{"compound": "BaNi(PO4)2", "space_group": "C2/m, #12", "method": "r2SCAN+U", "rate of change of the band gap with pressure [meV/GPa]": -8.1, "calculated volume deformation potential of the band gap aV [eV]": 0.57, "bulk modulus [GPa]": 70.2}
{"compound": "Ca3Pd2Au2Ge4", "space_group": "Immm, #71", "method": "r2SCAN meta-GGA", "resistivity–mean free path product along the worst axis [×10⁻¹⁶ Ω m²]": 27.1}
{"compound": "Sr2Zn3In", "space_group": "Cm, #8", "method": "r2SCAN meta-GGA", "resistivity–mean free path product along the worst axis [×10⁻¹⁶ Ω m²]": 34.6}
{"compound": "NiAu7Zn4", "space_group": "P-1, #2", "method": "r2SCAN meta-GGA", "resistivity–mean free path product along the worst axis [×10⁻¹⁶ Ω m²]": 17.6}
{"compound": "Zr3BP", "space_group": "Cmcm, #63", "method": "r2SCAN meta-GGA", "ωp [eV]": 3.20, "rms electron group velocity at EF [×10⁵ m/s]": 3.25, "ρ·λ [×10⁻¹⁶ Ω m²]": 16.9, "lowest Drude plasma frequency [eV]": 2.58, "Drude plasma energy (maximum over directions) [eV]": 4.14, "product of bulk resistivity and mean free path (ρ0λ) along the optimal axis [×10⁻¹⁶ Ω m²]": 10.8}
{"compound": "CaIrZnSn", "space_group": "Cmc21", "method": "r2SCAN meta-GGA", "abs(CQ) for Zn [MHz]": 14.1, "highest Zn NQR frequency [MHz]": 4.22, "main component Vzz of the EFG tensor at Sn [×10²¹ V/m²]": 10.8, "electric field gradient asymmetry η at the tin nucleus": 0.05}
{"compound": "Y5Rh4Ir", "space_group": "P4/mmm, #123", "method": "r2SCAN meta-GGA", "density of states at the Fermi level [per eV per atom]": 0.40}
{"compound": "Sr2Ag6Zn3", "space_group": "R-3c, #167", "method": "r2SCAN meta-GGA", "density of states at the Fermi level [per eV per atom]": 0.41}
{"compound": "Ti4GeN2S", "space_group": "P-6m2", "method": "r2SCAN meta-GGA", "elastic stiffness C11 [GPa]": 304, "elastic stiffness C12 [GPa]": 107, "elastic stiffness C13 [GPa]": 126, "elastic stiffness C33 [GPa]": 330, "elastic stiffness C44 [GPa]": 139}
{"compound": "K6Po2Se", "space_group": "Immm", "method": "r2SCAN shifted to the HSE06 gap with spin–orbit coupling", "calculated excess of the optical onset over the energy gap [eV]": 0.15, "direct optical absorption onset E_onset at 10 μm⁻¹ [eV]": 3.06, "direct optical absorption coefficient α at λ = 589 nm [per μm]": 2.0, "theoretical maximum power conversion efficiency of a 0.5 μm thick solar cell from direct absorption [%]": 20.7}
{"compound": "CsScP2SeS6", "space_group": "C2, #5", "method": "r2SCAN with spin–orbit coupling", "electronic band gap at the r2SCAN+SOC level [eV]": 2.20}
{"compound": "CaGa2TeO6", "space_group": "C2/c, #15", "method": "r2SCAN shifted to the HSE06 gap", "direct optical absorption onset E_onset at 1 μm⁻¹ [eV]": 4.38, "calculated excess of the optical onset over the energy gap [eV]": 0.02, "direct optical absorption onset E_onset at 10 μm⁻¹ [eV]": 4.50, "direct optical absorption coefficient α at λ = 589 nm [per μm]": 0.00, "theoretical maximum power conversion efficiency of a 0.5 μm thick solar cell from direct absorption [%]": 0.0}